Calculated properties

We ran r²SCAN+rVV10 on a C atom (bonded to 2 O and C) of intact adsorbed acetic acid on hydroxyl-terminated alpha-Al<sub>2</sub>O<sub>3</sub>(0001) with 5.1 terminal and 5.1 bridging OH groups per square nanometer (adsorbate coverage of 0.73 per nm²) (remark: a bond of the surface opens) and found that its d<sub>min</sub>(C–O) is 1.26 Å, its longest C–O bond length is 1.29 Å, its length of the C–C bond is 1.48 Å and its height h above the top non-H atom of the adsorbate-free slab is 0.7 Å.